DFT results

Q: What does ωB97X-D3(BJ) give for gaseous Sc(tBu)Cl2⁺ (doublet, rearranged, cation of: (tert-butyl)dichloroscandium)?
A: The Sc Hirshfeld charge is 0.68 e, the per-atom Cl Hirshfeld charge is -0.16 e, the unpaired spin population on scandium from Hirshfeld analysis is 0.15, the min. Hirshfeld spin on one Cl atom is 0.00 and the maximum Hirshfeld net spin (α − β) at any one chlorine centre is 0.02.